{"compound": "zinc-blende AlAs", "space_group": "F-43m", "system": "F on As's site", "method": "DD-RSH-CAM", "remark": "a charge may not be stable", "transition level above valence band (0/-1) [eV]": 2.18, "transition level below conduction band (0/-1) [eV]": 0.06, "transition level above valence band (-1/-2) [eV]": 2.21, "transition level below conduction band (-1/-2) [eV]": 0.03}
{"compound": "nitrogen incorporated in place of oxygen in an amorphous oxide of In, Ga and Zn in the atomic ratio 2:1:2", "system": "O site, d(O–Zn) = 2.03, 2.08 Å and d(O–In) = 2.11, 2.25 Å in the pristine structure", "method": "HSE06 (relaxed in HSE06)", "remark": "a learned potential made the glass; not checked against measurements, and a related check on crystals missed; one site in one model; the glass itself moved as HSE06 relaxed it", "transition level above valence band (+1/-1) [eV]": 1.73}